DFT results

* Hg3Zn2Te5 (C2), (100) surface, 15.0 Å film: HSE06 computed smallest direct gap 1.589 eV
* tetragonal BaMg2Bi2 (101) surface (I4/mmm), 8.8 Å slab: r²SCAN computed smallest direct gap 1.131 eV
* monoclinic Be2HgZn3S6 (100) surface (C2), 5.6 Å slab: HSE06 computed smallest direct gap 3.256 eV
* AgCuIn2Se2Te2 (C2): HSE12 computed smallest direct gap 1.120 eV
* rhombohedral CaZnAsH (11-20) surface (R-3m), 10.2 Å slab: HSE06 computed smallest direct gap 1.872 eV
* RbAlS2 (Ama2), (110) surface, 10.5 Å film: HSE06 computed smallest direct gap 3.614 eV
* orthorhombic K5H4F (100) surface (Immm), 5.9 Å slab: HISS computed smallest direct gap 3.911 eV
* TaMoSe4 (Cm), sheet, 1 layer: HSE06+D3(BJ) computed smallest direct gap 0.597 eV
* rhombohedral AlBAs2 (R3m): HSE06 computed smallest direct gap 1.403 eV
* KCaBrI2 (P21/m), (010) surface, 6.9 Å film: HSE03 computed smallest direct gap 4.246 eV
* Tl2CO3 (C2/m), (001) surface, 6.4 Å film: HSE06 computed smallest direct gap 4.423 eV
* InGaSe2 (Pmm2): HISS computed smallest direct gap 1.822 eV, hole mass (harmonic mean over directions) 0.351 m_e